{"compound": "magnesium rhodium zinc germanide MgRh4Zn2Ge", "space_group": "#123", "system": "Ni at the Zn position (Ni_{Zn}) (site 2 of 2), 1 out of 8", "method": "r²SCAN+rVV10", "density of electronic states g(E) within roughly 0.4 eV on either side of the Fermi level [states/eV per atom]": 0.369, "spin polarization P close to the Fermi level [%]": -11.95, "total spin magnetic moment of the cell [Bohr magnetons]": 1.822, "highest spin moment of any atom [Bohr magnetons]": 1.081}
{"compound": "barium silver silicide BaAgSi", "space_group": "#198", "system": "(001)-oriented surface, 13.6 Å thick layer", "method": "r²SCAN", "average nearest-neighbor distance [Å]": 2.755, "z_max − z_min of the slab's atomic positions [Å]": 12.46, "shortest interatomic distance d_min [Å]": 2.408}
{"compound": "ScPdAg intermetallic", "space_group": "#63", "method": "HSE", "density of electronic states g(E) within roughly 0.2 eV on either side of the Fermi level [states/eV per atom]": 0.375}
{"compound": "MgIrZn2 intermetallic", "space_group": "#119", "system": "(100)-oriented surface, 5.6 Å thick layer", "method": "GGA-PBEsol", "electron work function [eV]": 4.28}